Computed values

| crystal | system | method | remark | result |
|---|---|---|---|---|
| slab of Si(111) whose top-layer atoms are each capped with one H | etch step (*Si)SiI3 + H2O(g) → *SiH + SiI3(OH)(g) (H2O breaking the last Si-Si back bond), periodic slab with a lateral area of 1.15 nm² | r2SCAN+rVV10 | - | Si-O distance at the transition state (a bond that the reaction forms) 1.79 Å; Si-H distance at the transition state (a bond that the reaction forms) 2.06 Å; oxygen–hydrogen separation in the transition state for the bond that breaks 1.04 Å; TS bond distance of the Si–Si bond cleaved in the reaction 3.24 Å; ν_imag(TS) (lower bound) 304 cm^-1 |
| bare rutile TiO2(110) | reaction SiMe3(NMe2) → SiMe3* + NMe2* (dissociative adsorption), 1.15 nm² cell | r2SCAN+rVV10 | sensitive to the slab's thickness | R(Si-O) in the transition-state geometry, new bond 2.08 Å; R(N-Ti) in the transition-state geometry, new bond 2.18 Å; R(Si-N) in the transition-state geometry, bond broken 2.06 Å; lower bound on the imaginary vibrational wavenumber of the transition state 130 cm^-1 |
| amorphous HfO2 surface with an OH density of 6.7 nm⁻² | reaction C3H9Si* + H2O → C3H10OSi + H* at a full inhibitor layer of methoxytrimethylsilane (bound by SiMe3(OMe) + H* → SiC3H9* + CH4O; 2.5 per nm²), lateral cell area: 1.19 nm² | r2SCAN+rVV10 | one patch of a glass that a learned potential made | Si–O separation at the saddle point for the bond that forms 2.01 Å; H–O separation at the saddle point for the bond that forms 1.01 Å; O–H separation at the saddle point for the bond that breaks 1.55 Å; Si–O separation at the saddle point for the bond that breaks 1.82 Å; lower bound on the magnitude of the imaginary vibrational frequency at the transition state 177 cm^-1 |
| TiN (100), bare | reaction APTES → Si(OEt)2(C3H8N)* + OEt* (APTES = (3-aminopropyl)triethoxysilane), lateral cell area: 1.16 nm² | r2SCAN+rVV10 | crowded by its periodic images | Si–O separation at the saddle point for the bond that breaks 2.38 Å; lower bound on the magnitude of the imaginary vibrational frequency at the transition state 62 cm^-1; zero-point energy correction to the transition-state energy relative to the separated reactants -0.01 eV |
| β-Si3N4(0001) with 6.0 NH2 and 6.0 NH per nm² | etch step (*N)2SiF2 + H2O(g) → (*N)SiF2(OH) + *NH (H2O breaking the Si-N back bond; once the site has reacted with 1 HF; the site also has a dative bond to *NH2), 1.50 nm² cell | r2SCAN+rVV10 | - | interatomic Si-O distance in the activated complex (bond made by the reaction) 1.83 Å; interatomic N-H distance in the activated complex (bond made by the reaction) 1.46 Å; interatomic O-H distance in the activated complex (bond cleaved by the reaction) 1.12 Å; interatomic Si-N distance in the activated complex (bond cleaved by the reaction) 2.38 Å; lower bound on ν‡, the imaginary frequency at the saddle point 743 cm^-1 |
| amorphous SiO2 surface with an OH density of 4.1 nm⁻² | reaction O-SiH2I* + H2O → O-SiH2(OH)* + HI (co-reactant's ligand exchange; following O-H* + SiH2I2 → O-SiH2I* + HI; the grafted Si is bonded to one O of the surface), 1.45 nm² slab cell | r2SCAN+rVV10 | one patch of a glass that a learned potential made | R(Si-O) in the transition-state geometry, new bond 1.89 Å; R(H-O) in the transition-state geometry, new bond 1.71 Å; R(H-I) in the transition-state geometry, new bond 2.41 Å; TS bond length of the shorter of the two O–H bonds that are cleaved 0.99 Å; transition-state interatomic distance of the O–H bond broken in the reaction, larger of two values 0.99 Å; R(Si-I) in the transition-state geometry, bond broken 2.72 Å |
| bare Cu2O(111) | reaction SiMe3(NMe2) → SiMe3* + NMe2* (dissociative adsorption), 1.24 nm² cell | r2SCAN+rVV10 | the reference surface relaxed to a lower form | R(Si-O) in the transition-state geometry, new bond 1.88 Å; R(N-Cu) in the transition-state geometry, new bond 1.92 Å; R(Si-N) in the transition-state geometry, bond broken 2.14 Å; lower bound on the imaginary vibrational wavenumber of the transition state 45 cm^-1 |
| clean (0001) surface of the α polymorph of Al2O3 | reaction SiMe3(NMe2) → SiMe3* + NMe2* (dissociative adsorption), 1.37 nm² slab cell | r2SCAN+rVV10 | - | R(Si-O) in the transition-state geometry, new bond 2.01 Å; R(N-Al) in the transition-state geometry, new bond 1.88 Å; R(Si-N) in the transition-state geometry, bond broken 2.00 Å; lower bound on the imaginary vibrational wavenumber of the transition state 121 cm^-1 |
| unpassivated β-Ga2O3(010) | reaction SiMe3(NMe2) → SiMe3* + NMe2* (dissociative adsorption), 1.37 nm² slab cell | r2SCAN+rVV10 | - | R(Si-O) in the transition-state geometry, new bond 1.79 Å; R(N-Ga) in the transition-state geometry, new bond 1.89 Å; R(Si-N) in the transition-state geometry, bond broken 2.39 Å; lower bound on the imaginary vibrational wavenumber of the transition state 124 cm^-1 |
| amorphous Si2N2O surface model with NH2, OH and NH groups at respective areal densities of 1.7, 3.4 and 3.4 nm⁻² | reaction O-H* + SiH3Cl → O-SiH3* + HCl, lateral cell area: 1.18 nm² | r2SCAN+rVV10 | one patch of a glass that a learned potential made; the slab has a lower form | Si–O separation at the saddle point for the bond that forms 1.95 Å; O–H separation at the saddle point for the bond that breaks 0.97 Å; Si–Cl separation at the saddle point for the bond that breaks 2.28 Å; lower bound on the magnitude of the imaginary vibrational frequency at the transition state 211 cm^-1; zero-point energy correction to the transition-state energy relative to the separated reactants 0.05 eV |
| hydrogen-passivated Si0.5Ge0.5(100)-2×1 surface with a single H bonded to every dimer atom | etch step (*Ge)Si(OH)3 + H2O(g) → *GeH + Si(OH)4(g) (H2O breaking the last Si-Ge back bond; once the site has reacted with 2 H2O), reaction site: Si, initial bonds to O: 1.63, 1.64 and 1.64 Å, to Ge: 2.39 Å, bond broken: 2.39 Å, cell area: 1.22 nm² | r2SCAN+rVV10 | one random arrangement of the alloy | Si-O distance at the transition state (a bond that the reaction forms) 1.90 Å; Ge-H distance at the transition state (a bond that the reaction forms) 3.12 Å; oxygen–hydrogen separation in the transition state for the bond that breaks 1.00 Å; silicon–germanium separation in the transition state for the bond that breaks 2.78 Å |
| bare m-ZrO2(-111) | reaction SiMe3(NMe2) → SiMe3* + NMe2* (dissociative adsorption), 1.33 nm² slab cell | r2SCAN+rVV10 | - | R(Si-O) in the transition-state geometry, new bond 1.88 Å; R(N-Zr) in the transition-state geometry, new bond 2.32 Å; R(Si-N) in the transition-state geometry, bond broken 2.05 Å; lower bound on the imaginary vibrational wavenumber of the transition state 54 cm^-1 |
| (0001) face of 4H-SiC with every outermost silicon atom terminated by a single OH | etch step (*C)3Si(OH) + H2O(g) → (*C)2Si(OH)2 + *CH (H2O breaking the Si-C back bond), periodic slab with a lateral area of 0.98 nm² | r2SCAN+rVV10 | on the hexagonally stacked one of this polytype's two terraces; the saddle covers only a later part of the step | Si-O distance at the transition state (a bond that the reaction forms) 1.74 Å; C-H distance at the transition state (a bond that the reaction forms) 1.43 Å; oxygen–hydrogen separation in the transition state for the bond that breaks 1.11 Å; silicon–carbon separation in the transition state for the bond that breaks 2.65 Å; ν_imag(TS) (lower bound) 771 cm^-1 |
| bare Mo(110) | reaction Si(OH)(OtBu)3 → Si(OtBu)3* + OH* (Si(OH)(OtBu)3 = tris(tert-butoxy)(hydroxy)silane), 1.12 nm² cell | r2SCAN+rVV10 | crowded by its periodic images | Si–O separation at the saddle point for the bond that breaks 2.45 Å; lower bound on the magnitude of the imaginary vibrational frequency at the transition state 83 cm^-1 |
| amorphous Ta2O5 with 4.7 OH per nm² | reaction SiMe3(NMe2) → SiMe3* + NMe2* (SiMe3(NMe2) = (dimethylamino)trimethylsilane), 1.27 nm² cell | r2SCAN+rVV10 | one patch of a glass that a learned potential made; the slab has a lower form | Si–O separation at the saddle point for the bond that forms 1.91 Å; N–Ta separation at the saddle point for the bond that forms 2.18 Å; Si–N separation at the saddle point for the bond that breaks 2.04 Å; lower bound on the magnitude of the imaginary vibrational frequency at the transition state 66 cm^-1 |